{"compound": "C substituting for Si at the Σ9 (221)[1-10] symmetric tilt grain boundary in fluorite CoSi2", "system": "one solute atom per 1.27 nm²", "method": "r2SCAN", "remark": "not checked against measurements", "segregation energy at the most stable site, relative to a substitutional site in bulk CoSi2 (negative = favorable segregation) [eV]": -1.24}